orthorhombic AuCs<sub>2</sub>PS<sub>4</sub> (Pbcm, no. 57) by r2SCAN → shear modulus of elasticity 5 GPa, Young modulus 14 GPa
delafossite FeCuO<sub>2</sub> by r2SCAN+U → shear modulus of elasticity 53 GPa, Young modulus 142 GPa
tetragonal Zr<sub>3</sub>Si<sub>2</sub> (P4/mbm, no. 127) by PBEsol → shear modulus of elasticity 94 GPa, Young modulus 231 GPa
tetragonal TaSr<sub>2</sub>O<sub>4</sub> (I4/mmm, no. 139) by r2SCAN → shear modulus of elasticity 67 GPa, Young modulus 174 GPa
tetragonal GaCuPd<sub>4</sub>P (P4/mmm, no. 123) by r2SCAN → shear modulus of elasticity 49 GPa, Young modulus 135 GPa
rhombohedral Na<sub>8</sub>Si<sub>7</sub>O<sub>18</sub> (R-3m, no. 166) by r2SCAN → shear modulus of elasticity 72 GPa, Young modulus 182 GPa
orthorhombic InBa<sub>2</sub> (Pnma, no. 62) by r2SCAN+rVV10 → shear modulus of elasticity 7 GPa, Young modulus 18 GPa
2H-WSe2 (P63/mmc) by r2SCAN+D4 → shear modulus of elasticity 36 GPa, Young modulus 87 GPa [lab value: WSe2 (P63/mmc): Young's modulus = 258.6 GPa (monolayer)]